Calculated properties

According to r²SCAN, Ca2PdSi2 (calcium palladium silicide) (space group C2/m) has an interband ε2 (3 eV) of 11 and an interband ε2 (5 eV) of 6.2.